Simulation summary

Q: What does DFT-PBE give for a sheet of GST-124 (bilayer, parallel stacking, Te over Te) (remark: doubtful)?
A: The work function is 3.90 eV.

Q: What does rev-vdW-DF2 give for a sheet of carbon (bilayer, 0° twist, C at the hollow site) (remark: doubtful)?
A: The work function is 4.45 eV.

Task: estimate the DFT (LDA) result for a sheet of vanadium(IV) sulfide (bilayer, 0° twist, S over deeper-lying S).
Answer: work function 5.78 eV

Q: What does PBE+D3(BJ) give for a sheet of titanium(IV) selenide (bilayer, one layer rotated by 180°, Se directly above Ti)?
A: The work function is 5.35 eV.

Q: What does PBE+D3(BJ) give for a sheet of tantalum disulphide (bilayer, parallel stacking, S over S)?
A: The work function is 5.95 eV.

Task: estimate the PBE+D3(BJ) result for a sheet of ZrSeTe (bilayer, parallel stacking, Se over Se) (remark: doubtful).
Answer: work function 4.89 eV

Q: What does PBE+D3(BJ) give for a sheet of HfSTe (bilayer, one layer rotated by 180°, S directly above Te) (remark: doubtful)?
A: The work function is 4.66 eV.

Task: estimate the rVV10 result for a sheet of niobium(IV) sulfide (bilayer, one layer rotated by 180°, S directly above Nb).
Answer: work function 5.48 eV

Task: estimate the rVV10 result for a sheet of indium sesquitelluride (bilayer, one layer rotated by 180°, Te directly above Te).
Answer: work function 5.38 eV

Task: estimate the PBE+D3(BJ) result for a sheet of GaCBr (bilayer, one layer rotated by 180°, Br directly above Ga).
Answer: work function 5.50 eV

Q: What does MS2 give for a sheet of GeSb2S4 (bilayer, one layer rotated by 180°, S directly above Sb) (remark: doubtful)?
A: The work function is 4.91 eV.

Task: estimate the DFT (r2SCAN) result for a sheet of TaSSe (two layers, parallel, Se over Ta) (remark: doubtful).
Answer: work function 5.87 eV

Q: What does revPBE give for a sheet of VSSe (two layers, turned 180°, Se over Se) (remark: doubtful)?
A: The work function is 5.35 eV.

Task: estimate the vdW-DF-cx result for a sheet of TiSSe (remark: doubtful).
Answer: work function 5.54 eV

Task: estimate the PBE+D3(BJ) result for a sheet of Cd2AsBr (bilayer, parallel stacking, Cd over Cd) (remark: doubtful).
Answer: work function 4.53 eV

Q: What does revPBE+D3(BJ) give for a sheet of SnSeTe (bilayer, parallel stacking, Te over Te) (remark: doubtful)?
A: The work function is 5.21 eV.

Q: What does DFT (LDA) give for a sheet of Pt2SeTe (bilayer, one layer rotated by 180°, Se directly above Pt) (remark: doubtful)?
A: The work function is 4.78 eV.

Task: estimate the DFT (LDA) result for a sheet of GeSc2Se2Te2 (bilayer, one layer rotated by 180°, Se directly above Te) (remark: doubtful).
Answer: work function 5.24 eV

Q: What does DFT (LDA) give for a sheet of ScGaS3 (2L, parallel, top-layer S over bottom-layer Ga) (remark: doubtful: the k-mesh, or the interpolation on it, may be too coarse)?
A: The work function is 3.94 eV.

Q: What does rev-vdW-DF2 give for a sheet of GeSb2Se4 (2L, parallel, top-layer Se over bottom-layer Ge) (remark: doubtful)?
A: The work function is 5.79 eV.

Task: estimate the HSE03 result for a sheet of GeBiSbS4 (bilayer, parallel stacking, S over S) (remark: doubtful: the step to a band edge, which was taken from another method's bands, may not hold here).
Answer: work function 6.50 eV

Q: What does DFT (LDA) give for a sheet of PtClBr (two layers, turned 180°, Br over Br) (remark: doubtful)?
A: The work function is 5.53 eV.

Task: estimate the DFT-PBE result for a sheet of VTeSe (bilayer, 0° twist, Se at the hollow site) (remark: doubtful).
Answer: work function 4.75 eV

Q: What does rev-vdW-DF2 give for a sheet of GeBiSbTe4 (bilayer, one layer rotated by 180°, Te over deeper-lying Te) (remark: doubtful)?
A: The work function is 5.36 eV.

Q: What does DFT (LDA) give for a sheet of zirconium(IV) telluride (bilayer, one layer rotated by 180°, Te over deeper-lying Te) (remark: doubtful)?
A: The work function is 5.13 eV.

Task: estimate the DFT (r2SCAN) result for a sheet of ZrTiBr2 (remark: doubtful).
Answer: work function 4.16 eV

Q: What does PBE+D3(BJ) give for a sheet of cobalt(IV) oxide (bilayer, parallel stacking, O over O)?
A: The work function is 7.68 eV.